Within HSE06 hybrid DFT, Tl4Ba3O5 (space group R3m) is found to have a computed minimum direct band gap of 1.83 eV.

Cs3As7 (space group P21/m) (without spin polarization) was studied in r2SCAN+rVV10, where its computed minimum direct band gap equals 1.84 eV.